First-principles data

| Formula | Case | Functional | Remark | Result |
|---|---|---|---|---|
| the reaction NH3* + F* → NH2* + HF* on Al-terminated Al3Ta(110) | - | harmonic transition-state theory on RPBE//rev-vdW-DF2 | a lower minimum lies just before the saddle | base-10 logarithm of the per-site forward rate constant in s⁻¹ at 200 °C and unit coverages -1.4; base-10 logarithm of the per-site forward rate constant in s⁻¹ at 300 °C and unit coverages 1.0; base-10 logarithm of the per-site forward rate constant in s⁻¹ at 400 °C and unit coverages 2.7 |
| dissociation of adsorbed CCHCHCHCHC into adsorbed CHCHCHC and CHC on the Si-terminated Mo3Si(110) surface | - | harmonic transition-state theory on rev-vdW-DF2 | this method missed its lab check on barriers | log10 of the forward rate constant in s⁻¹ at 200 °C -0.6; log10 of the forward rate constant in s⁻¹ at 300 °C 2.0; log10 of the forward rate constant in s⁻¹ at 400 °C 3.9; base-10 logarithm of the per-site reverse rate constant in s⁻¹ at 300 °C and unit coverages 3.2 |
| dissociation of adsorbed AlH3Br into adsorbed AlH3 and Br on Mo(110) | - | harmonic transition-state theory on rev-vdW-DF2 | this method missed its lab check on barriers; a bond is so stretched that an adsorbate may be little more than its pieces; no saddle, as the path falls straight to the products; further bonds break past the saddle | log10 of the forward rate constant in s⁻¹ at 200 °C 11.6; log10 of the forward rate constant in s⁻¹ at 300 °C 11.9; log10 of the forward rate constant in s⁻¹ at 400 °C 12.0 |
| the reaction RuCl2(CO)2* → RuCl2(CO)* + CO* on Ru(0001) precovered with 5.9 Cl per nm² | 1.02 nm² cell | harmonic transition-state theory on RPBE//rev-vdW-DF2 | the barrier may be too high, as the path starts above the reactants' lowest state; the saddle has no imaginary mode on a rigid slab; the barrier may be too low, as DFT didn't follow the whole path; an earlier saddle may be higher | log10 of the forward rate constant in s⁻¹ at 200 °C -2.3; log10 of the forward rate constant in s⁻¹ at 300 °C 0.3; log10 of the forward rate constant in s⁻¹ at 400 °C 2.1 |